First-principles data

hexagonal TiO$_2$ (titanium(IV) oxide) (space group P6$_2$22), +2% biaxial strain in the (10-10) plane by DFT-PBE (remark: doubtful) → lowest optical phonon at the zone centre (negative if imaginary) 50.93 cm⁻¹
hcp nickel, -2.4% biaxial strain in the (11-20) plane by DFT-PBEsol → lowest optical phonon at the zone centre (negative if imaginary) 150.1 cm⁻¹
orthorhombic WB$_4$ (tungsten tetraboride) (space group Immm), +1.5% biaxial strain in the (001) plane, other dimensions held by MACE-MPA-0 (machine-learned potential) → lowest optical phonon at the zone centre (negative if imaginary) 216.2 cm⁻¹
wurtzite ZnO (space group P63mc), -2% uniaxial strain along [1-100] by PW91 → lowest optical phonon at the zone centre (negative if imaginary) 100.3 cm⁻¹
MoCo8Ni (space group P3m1) by PET-OMat-S (machine-learned potential) → lowest optical phonon at the zone centre (negative if imaginary) 46.63 cm⁻¹
CuAu-ordered Ga$_2$PAs by DFT-PBEsol → lowest optical phonon at the zone centre (negative if imaginary) 85.41 cm⁻¹
CuAu-type InGaAs$_2$, +1.5% biaxial strain in the (001) plane by SCAN (remark: doubtful: the result may have an error that comes from the set-up or the analysis) → lowest optical phonon at the zone centre (negative if imaginary) 112.9 cm⁻¹
1T-palladium ditelluride, at 6 GPa by DFT-PBEsol → lowest optical phonon at the zone centre (negative if imaginary) 86.52 cm⁻¹
rhombohedral ScInN$_2$ (space group R$\bar{3}$m) by DFT-PBEsol → lowest optical phonon at the zone centre (negative if imaginary) 133.1 cm⁻¹, mean electronic relative permittivity 9.101, long-wavelength refractive index (mean over directions) 3.017, birefringence (extraordinary less ordinary index) -0.090
IrPt (space group P4/mmm) by MACE-MPA-0 (machine-learned potential) → lowest optical phonon at the zone centre (negative if imaginary) 129.8 cm⁻¹
cubic Y$_4$Sb$_2$Te$_3$ (space group P$\bar{4}$3m) by PET-MAD-S 1.6 (machine-learned potential) → lowest optical phonon at the zone centre (negative if imaginary) 38.47 cm⁻¹
tetragonal Sr$_2$TiPbO$_6$ (space group I4/m) by DFT-PBEsol → lowest optical phonon at the zone centre (negative if imaginary) -75.69 cm⁻¹, mean electronic relative permittivity 5.818, long-wavelength refractive index (mean over directions) 2.412